Computed values

Task: estimate the r2SCAN result for Ca3Ge2N2 (P21/m).
Answer: unscreened plasma energy of free electrons 2.60 eV, least unscreened plasma energy over polarisations 0.50 eV, lowest plasmon 1.44 eV, interband onset 0.68 eV, width of clear window above plasmon 0.00 eV and sunlight absorbed by an opaque piece 68 %

Task: estimate the r²SCAN+rVV10 result for RbAgPuSe3 (Cmcm).
Answer: volume 28.2 Å³/atom

Task: estimate the r2SCAN result for LiBaPt2Sn2 (P-3m1).
Answer: mean Bader charge (Li) 0.87 e, mean Bader charge (Ba) 1.33 e, mean Bader charge (Pt) -1.45 e and mean Bader charge (Sn) 0.35 e

Task: estimate the r²SCAN with spin–orbit coupling result for Tl2BaS2 (R-3m).
Answer: valence spin splitting 0.00 meV, valence spin splitting coefficient α 0.00 eV Å, conduction spin splitting 0.00 meV and conduction spin splitting coefficient α 0.00 eV Å